crystal & symmetry & case & theory & average volume per atom [Å³/atom] \\
\hline
SrB2PtO6 & R-3 & +2% biaxial strain in the (11-20) plane & PBEsol & 12 \\
tetragonal strontium tungsten oxide & - & -0.75% uniaxial strain along [110] & PBEsol & 14 \\
Mg2Y2Cu2As3P & Cm & - & HSE06 & 20 \\
Be2Hg2STe3 & Pmm2 & -1% biaxial strain in the (001) plane & vdW-DF2 & 29 \\